At the DFT (r2SCAN) level, decohesion at a (0001) layer of interstitial hydrogen atoms in hexagonal Ru [P63/mmc, hexagonal] (7.9 H per nm² or 1 per 2 primitive cells of the plane, neutral cell, cut between atomic planes 2.13 Å apart) shows a change in relaxed cleavage energy per hydrogen atom (energy of segregation from the crystal to the cleaved surface, negative means embrittlement) of -0.99 eV and a relative change in relaxed work of separation with respect to the pure crystal of -21.8 %.